According to RPBE//rev-vdW-DF2, CH$_{3}$O(ads) → CH$_{3}$(ads) + O(ads) on TiN(100) with mixed N/Ti termination (remark: a structure isn't fully relaxed) has an E$_{TS}$ − E$_{IS}$, with the adsorbed reactant as initial state of 2.07 eV.

According to rev-vdW-DF2, BH$_{2}$* → BH* + H* on Rh(111) (remark: this method missed its lab check) has an E$_{TS}$ − E$_{IS}$, with the adsorbed reactant as initial state of 0.01 eV.

At the r2SCAN+rVV10//rev-vdW-DF2 level, the reaction CH3CH(CH3)CH(CH3)CH3* → CH3CH(CH3)C(CH3)CH3* + H* on Ru(0001) (remark: the same calculation in rev-vdW-DF2 missed its lab check) shows an E$_{TS}$ − E$_{IS}$, with the adsorbed reactant as initial state of 0.79 eV and a transition-state energy relative to the gas-phase reactant of -0.11 eV.

At the rev-vdW-DF2 level, the surface reaction N$_{2}$_ads → 2 N_ads at the Al/Ni-terminated (110) surface of NiAl (remark: this method missed its lab check) shows an E$_{TS}$ − E$_{IS}$, with the adsorbed reactant as initial state of 1.91 eV and a transition-state energy relative to the gas-phase reactant of 1.75 eV.

At the optB88-vdW//rev-vdW-DF2 level, the reaction Mo(N(CH3)2)2(NH)* → Mo(N(CH3)2)(NH)* + N(CH3)2* on Mo/N-terminated β-Mo2N(001) (remark: the same calculation in rev-vdW-DF2 missed its lab check; only an estimate, as no saddle converged) shows an E$_{TS}$ − E$_{IS}$, with the adsorbed reactant as initial state of 0.54 eV.

At the optB88-vdW//rev-vdW-DF2 level, the surface reaction CH$_{3}$CHNCH$_{3}$(ads) → CH$_{3}$CNCH$_{3}$(ads) + H(ads) on ScSi(010) with mixed Sc/Si termination (c < a < b) (remark: the same calculation in rev-vdW-DF2 missed its lab check; the program warned about an electronic state) shows an E$_{TS}$ − E$_{IS}$, with the adsorbed reactant as initial state of 0.64 eV and a transition-state energy relative to the gas-phase reactant of -1.02 eV.

According to RPBE//rev-vdW-DF2, H loss from cyclic C(CHCH$_{3}$)CCHCHCH* to cyclic C(CCH$_{3}$)CCHCHCH* and adsorbed H on Si-terminated NiSi$_{2}$(111) has an E$_{TS}$ − E$_{IS}$, with the adsorbed reactant as initial state of 1.21 eV.

According to optB88-vdW//rev-vdW-DF2, the reaction MoH2(cyclo[C(CH2CH2)CHCHCHCH])(EtCp)* → MoH2(EtCp)* + cyclo[C(CH2CH2)CHCHCHCH]* on Mo(110) (remark: the same calculation in rev-vdW-DF2 missed its lab check) has an E$_{TS}$ − E$_{IS}$, with the adsorbed reactant as initial state of 0.31 eV.

At the RPBE//rev-vdW-DF2 level, CH$_{3}$CH(CH$_{2}$)CH$_{3}$(ads) → CH$_{3}$CH(CH)CH$_{3}$(ads) + H(ads) on CoAl(110) with mixed Al/Co termination shows an E$_{TS}$ − E$_{IS}$, with the adsorbed reactant as initial state of 0.28 eV.

At the optB88-vdW//rev-vdW-DF2 level, the reaction cyclo[CH2CH2CH2CH2CH]* → cyclo[CH2CH2CH2CHCH]* + H* on Si-terminated tetragonal MoSi2(112) (remark: the same calculation in rev-vdW-DF2 missed its lab check; the barrier may be too low, as DFT didn't follow the whole path) shows an E$_{TS}$ − E$_{IS}$, with the adsorbed reactant as initial state of 1.69 eV.

According to r2SCAN+rVV10//rev-vdW-DF2, the reaction Al(Me-amd)Cl* → AlCl* + Me-amd* on Al-terminated RuAl(100) (Me-amd: N,N'-dimethylacetamidinate) (remark: the same calculation in rev-vdW-DF2 missed its lab check) has an E$_{TS}$ − E$_{IS}$, with the adsorbed reactant as initial state of 0.57 eV.

According to rev-vdW-DF2, Al(C$_{2}$H$_{5}$)F* dissociation to Al(C$_{2}$H$_{5}$)* + F* on the (110) face of the γ phase of TiAl, Al-terminated (remark: this method missed its lab check) has an E$_{TS}$ − E$_{IS}$, with the adsorbed reactant as initial state of 0.42 eV.

At the optB88-vdW//rev-vdW-DF2 level, H scission step SiHOC(CH$_{3}$)(CHC(CH$_{3}$)(O))* → SiOC(CH$_{3}$)(CHC(CH$_{3}$)(O))* + H* on the Si termination of CoSi$_{2}$(111) (remark: the same calculation in rev-vdW-DF2 missed its lab check) shows an E$_{TS}$ − E$_{IS}$, with the adsorbed reactant as initial state of 1.06 eV.

At the optB88-vdW//rev-vdW-DF2 level, SiHI$_{3}$* dissociation into SiHI$_{2}$* and I* on the Si-terminated C49-TiSi$_{2}$(021) surface (a < c < b) (remark: the same calculation in rev-vdW-DF2 missed its lab check; the saddle is mainly another motion than the bond's breaking) shows an E$_{TS}$ − E$_{IS}$, with the adsorbed reactant as initial state of 0.16 eV and a transition-state energy relative to the gas-phase reactant of -0.57 eV.

At the r2SCAN+rVV10//rev-vdW-DF2 level, IrF$_{6}$(ads) → IrF$_{5}$(ads) + F(ads) on Ir(111) at a Si precoverage of 7.8 nm⁻² (lateral cell area: 1.03 nm²) (remark: the same calculation in rev-vdW-DF2 missed its lab check on clean surfaces' barriers; the surface itself rearranges; an adsorbed state may be short-lived; it may split as it lands; further bonds break past the saddle) shows an E$_{TS}$ − E$_{IS}$, with the adsorbed reactant as initial state of 0.01 eV.

At the r2SCAN+rVV10//rev-vdW-DF2 level, the reaction Si2Cl6* → 2 SiCl3* on Ni-terminated δ-Ni2Si(100) (axes b < a < c) (remark: the same calculation in rev-vdW-DF2 missed its lab check; only an estimate, as no saddle converged) shows an E$_{TS}$ − E$_{IS}$, with the adsorbed reactant as initial state of 0.42 eV and a transition-state energy relative to the gas-phase reactant of -0.92 eV.